Computed values

r2SCAN meta-GGA predicts that the manganese rhenium cadmium germanide MnRe5Cd2Ge4 (Cmmm, No. 65) (remark: not the ground state; doubtful: the cell and its end members may not have kept one structure) has an energy relative to the composition-weighted average of Mn3CdGe2 and Re3CdGe2 in their P6/mmm forms of -26.02 meV per atom.